* V4W3Mn [P4/mmm], (110) surface plane, 10.6 Å thin film: r2SCAN+rVV10 electron work function 4.91 eV
* Al2GeS [I-42d]: EV93 CBM effective mass 0.36 m_e